DFT results

- intermetallic VRu$_{2}$Mg [Fm$\bar{3}$m], at 10 GPa: HSE06 hybrid DFT (remark: without LO-TO splitting) highest optical phonon frequency at Γ 393 cm^-1
- SnPb$_{5}$SiO$_{8}$ [Imm2]: MACE-MPA-0+D3(BJ) (machine-learned potential) volume 19.9 Å³/atom
- Mg4IrNiIn2 [P-6m2]: HSE06 hybrid DFT formation energy -0.29 eV atom⁻¹
- intermetallic MgHfIrIn [F$\bar{4}$3m]: DFT (PBEsol) elastic tensor component C$_{44}$ 102.3 GPa, ν (Hill average) 0.342